Calculated properties

[r²SCAN] TlInCr2O8·2H2O (C2/m, no. 12): hole eff. mass (5° from c) = 0.92 m_0, hole effective mass at 5° from the normal to the bc plane = 5.7 m_0, hole effective mass along [010] = 16 m_0